DFT results

Crystal & Space group & Theory & E$_{form}$ [eV per atom] \\
\hline
cubic ordered ZnTe$_{0.125}$Se$_{0.875}$ & F$\bar{4}$3m, cubic & r²SCAN & -0.80 \\